{"compound": "first intermediate in the aqueous cleavage of the Si-Sb bond of SiH2(OH)-SbH2 (a cluster model of antimony-doped silicon) by HF2⁻", "system": "3 further explicit waters, etchant at 1 mol/L, associative path; at this point: adduct", "method": "B3LYP-D4/C-PCM", "Si-Sb distance (bond to the leaving group) [Å]": 2.620, "Si-F distance (new bond) [Å]": 1.768, "angle between the new bond and the bond to the leaving group [degrees]": 90}
{"compound": "V_O+2H complex in a-InGaZnO (In:Ga:Zn = 4:2:3)", "method": "HISS", "remark": "a learned potential made the glass; not checked against measurements; in r2SCAN it would probably ionise first at some sites; a larger cell would probably lower r2SCAN's barrier at most sites", "standard deviation over sites of the lowest single-hop barrier (charge 0, from two H on metals to H2) [eV]": 0.36}
{"compound": "complexation reaction [PbF(H2O)3]⁺ + F⁻ → [PbF2(H2O)] + 2 H2O in water", "method": "LC-ωPBE-D3(BJ)/SMD//B3LYP-D4 with no outer waters", "remark": "the same calculation in ωB97M-V/SMD missed its lab check; the method's mean absolute error on like measurements is 8.8 log units", "log10 of the binding constant at 25 °C": 14.6}
{"compound": "vacancy-compensated Sb-doped Pca2₁ ZrO2, Sb on 6.25% of cation sites and vacancies on 1.56% of O sites", "system": "stress-free, one quasi-random Zr30Sb2O63 cell, uniform polarization reversal with the polar and spacer layers swapping roles", "method": "r2SCAN+rVV10", "remark": "not checked against measurements", "switching barrier [meV per formula unit]": 50.6, "energy of the reversed state relative to the start, with the dopants left in place [meV per formula unit]": 24.6, "spontaneous polarization (half the charge switched along c) [μC/cm²]": 46.6}
{"compound": "adsorbate-free Rh (111) facet", "system": "C atom (bonded to H, 2 C and Mg; one of 5 alike) of intact adsorbed MgCp2, coverage 1.01 per nm²", "method": "r2SCAN+rVV10", "remark": "partly dissociated, with a bond stretched by over 18%; at best metastable, as a reacted form is lower", "bond length C-H [Å]": 1.08, "shortest bond length C-C [Å]": 1.39, "longest bond length C-C [Å]": 1.44, "bond length C-Mg [Å]": 2.38, "height above the adsorbate-free surface's top heavy atom [Å]": 4.2}
{"compound": "non-crystalline InGaZnO4 formed by cooling at 3 kelvin per picosecond", "system": "Ga atom (bonded to 4 O; 3.03 Å from the defect) at an O vacancy holding one H (charge +1; as H on metal; the missing O was bonded to 2 Ga and 1 Zn; nearest metals Ga at 1.8 Å, Ga at 2.0 Å, Zn at 2.7 Å, Zn at 2.9 Å and Zn at 3.2 Å)", "method": "DFT (r2SCAN)", "remark": "such values missed their lab check; a learned potential made the glass", "quadrupole coupling C_Q of ⁷¹Ga [MHz]": -19.7, "field-gradient asymmetry η": 0.43}
{"compound": "Si(OEt)4 adsorbed on amorphous Si3N4 with 4.3 NH2 and 4.3 NH per nm²", "system": "coverage 0.86 per nm², intact", "method": "ωB97M-V//r2SCAN+rVV10", "remark": "not checked against measurements; one small patch, and a learned potential made the glass; the surface is metastable, as it has a lower form", "adsorption energy (negative if bound) [eV]": -1.08}
{"compound": "polar orthorhombic (Pca21) Hf0.25Zr0.75O2 with uncompensated vacancies on 6.25% of the O sites", "system": "stress-free, one quasi-random Zr24Hf8O60 cell, single domain, axis 1 the long one and 3 along the polarization as counted from fluorite", "method": "DFT-PBEsol", "remark": "not checked against measurements", "elastic constant C11 [GPa]": 354, "elastic constant C22 [GPa]": 346, "elastic constant C33 [GPa]": 307, "elastic constant C23 [GPa]": 115, "elastic constant C13 [GPa]": 110, "elastic constant C12 [GPa]": 149}
{"compound": "SiH2 adsorbed on α-quartz SiO2(0001) with 9.7 geminal silanols per nm²", "system": "coverage 0.70 per nm², intact", "method": "r2SCAN+rVV10", "deformation energy of the surface [eV]": 0.59, "deformation energy of the adsorbate [eV]": 0.03, "interaction energy of the deformed adsorbate and surface [eV]": -1.82, "nonlocal dispersion term of the adsorption energy [eV]": -0.14, "zero-point energy change on adsorption [eV]": 0.14, "highest harmonic wavenumber of the adsorbate [cm-1]": 2105}
{"compound": "chlorine-modified silicon (100) (starting surface: clean, p(2×2) asymmetric dimers, amount added: 3.4 atoms/nm²)", "system": "recoil ejection of SiCl from the surface, kick along the outward normal to the group SiCl as a whole, which has 3 Si-Si bonds to the surface and whose Si lies 1.94 Å below the highest atom, 1.18 nm² cell at 0 K, one trajectory after a recoil of 9.252 eV", "method": "r2SCAN molecular dynamics", "force pulling the SiCl back (at 119.84 fs) [eV/Å]": 0.55, "force pulling the SiCl back (at 157.23 fs) [eV/Å]": 0.18}
{"compound": "bare (110) face of tungsten", "system": "reaction Hf(NMe2)4 → Hf(NMe2)3* + NMe2* (Hf(NMe2)4 = tetrakis(dimethylamido)hafnium) at a full inhibitor layer of trimethylamine (bound by NMe3 → C3H8N* + ½ H2; 3.4 per nm²), 1.48 nm² cell, gas at 10 Pa", "method": "transition-state theory on rev-vdW-DF2//r2SCAN+rVV10", "remark": "not checked against measurements; no saddle was found; the inhibitors move aside, over an unknown barrier; the product can fall back, so it assumes a further step that takes 1 s; the products lie above the transition state; with estimated vibrations", "log10 of the net rate per site in s⁻¹, ignoring competing reactions (150 °C)": -44.4, "log10 of the net rate per site in s⁻¹, ignoring competing reactions (250 °C)": -39.7, "log10 of the net rate per site in s⁻¹, ignoring competing reactions (350 °C)": -36.5}
{"compound": "the gas-phase dissociation NbCl5(OH2) → NbCl5 + H2O", "method": "PBE0-D3(BJ)//ωB97X-D3(BJ)", "remark": "not checked against measurements", "bond dissociation energy at 0 K [eV]": 0.59}